First-principles data

TiMoCN in P63mc, neutral antisite molybdenum on the titanium sublattice, 32-atom cell, from the pure elements by DFT-PBEsol => defect formation energy 0.56 eV
TaNb4Ga3 in C2/c, neutral tantalum vacancy defect, 32-atom cell, from the pure elements by DFT-PBEsol => defect formation energy 2.54 eV
HfTi2MoN4 in P-3m1, neutral antisite hafnium on the titanium sublattice, 32-atom cell, from the pure elements by r²SCAN+SOC => defect formation energy 0.44 eV
Ti2TaMo3 in P3m1, neutral antisite titanium on the tantalum sublattice, 36-atom cell, from the pure elements by r²SCAN+SOC (remark: doubtful: it includes the strain energy of another functional's geometry) => defect formation energy 0.12 eV
Ac2MnO2Se2 in P-1, neutral selenium vacancy defect, 28-atom cell, from the pure elements by DFT-r2SCAN => defect formation energy 4.59 eV
Sn3GeS3Se5 in P3m1, neutral selenium vacancy defect (site 3 of 5), 48-atom cell, from the pure elements by r²SCAN+rVV10 => defect formation energy 1.65 eV
Zr2TiC2 in C2/m, neutral carbon vacancy defect (next to 1 Ti and 5 Zr), 30-atom cell, from the pure elements by DFT-HSE06 (remark: doubtful: it includes the strain energy of another functional's geometry) => defect formation energy 2.40 eV
BaZrWN4 in P21/m, neutral Zr vacancy, 28-atom cell, from the pure elements by SevenNet-l3i5 (machine-learned potential) => defect formation energy 8.29 eV
W2Mo2GeSi7 in P4mm, neutral antisite germanium on the molybdenum sublattice (next to 10 Si), 48-atom cell, from the pure elements by optPBE-vdW (remark: doubtful: it includes the strain energy of another functional's geometry) => defect formation energy 5.93 eV
Hf4SSe4Te3 in P1, neutral Hf vacancy (next to 2 S and 4 Se), 24-atom cell, from the pure elements by PET-OMat-S (machine-learned potential) (remark: doubtful: it includes the strain energy of another functional's geometry) => defect formation energy 6.04 eV
CoAl3 in P-3m1, neutral aluminum vacancy defect (3-fold site), 36-atom cell, Al-rich by PET-OMat-S (machine-learned potential) => defect formation energy 1.51 eV
In2AlPSb2 in Cm, neutral Sb vacancy (site 1 of 4), 36-atom cell, from the pure elements by vdW-DF3-opt2 (remark: doubtful: it includes the strain energy of another functional's geometry) => defect formation energy 1.63 eV
La4Cu3S4O4 in Fmm2, neutral oxygen vacancy defect (site 2 of 2), 30-atom cell, from the pure elements by SOGGA (remark: doubtful: it includes the strain energy of another functional's geometry) => defect formation energy 3.51 eV
Ba2ThCu2S5 in C2/m, neutral S-on-Cu antisite, 30-atom cell, from the pure elements by MACE-MPA-0 (machine-learned potential) => defect formation energy 1.07 eV
TiNb5Al2C4 in P-3m1, neutral antisite niobium on the titanium sublattice, 48-atom cell, from the pure elements by SG4 (remark: doubtful: it includes the strain energy of another functional's geometry) => defect formation energy 0.38 eV
Ba2AuTe2F2 in P-4m2, neutral fluorine vacancy defect (site 2 of 2), 28-atom cell, from the pure elements by r²SCAN+SOC => defect formation energy 4.98 eV